DFT results

r²SCAN, with a core hole run on Sn5P3F2 (R-3m, no. 166), element: Sn finished: mean Sn 3d5/2 binding energy with a core hole = 485.34 eV, range of the Sn 3d5/2 binding energies over the sites = 1.34 eV